DFT results

We ran HSE on a neutral O vacancy in Ba3In2(PO4)4 (space group P21/c) and found that its change of the net moment by a vacancy is 0.00 μB.

When Ba3SnN (space group P63/mmc) is calculated with r²SCAN, the volume is 34.7 Å³ per atom.